Computed values

When TiTaSi (space group P4/nmm) is calculated with TM, the DOS within ~0.2 eV of EF is 0.571 states/eV per atom.